DFT results

[r²SCAN] CaRhGeN in P4/nmm: mean atomic volume = 17 Å³ per atom
[r²SCAN] InGaP2 in P-421m, 2 + 2 superlattice: mean atomic volume = 24 Å³ per atom
[BEEF-vdW] Co2AlGaGe2 in Pmc21, 1 + 1 superlattice: mean atomic volume = 15 Å³ per atom
[HSE06] LiMgYAg in Pmm2, 4/4 SL: mean atomic volume = 22 Å³ per atom
[PBEsol] ordered MnAl₀.₅Ga₀.₅ in P4/mmm: mean atomic volume = 13 Å³ per atom
[r²SCAN] CuAgCd₁₀ in P4/mmm, 1/1 SL: mean atomic volume = 20 Å³ per atom
[HSE06] TiFeIrGa in F-43m: mean atomic volume = 13 Å³ per atom
[r²SCAN] SrCaAg in Cmcm: mean atomic volume = 34 Å³ per atom